With PET-OMAD-S (machine-learned potential), we obtain for C2 Cd1 N4 Sr1 (P2/m) an energy of mixing from CdCN2 and SrCN2 in the R-3m structure of 18.79 meV/atom.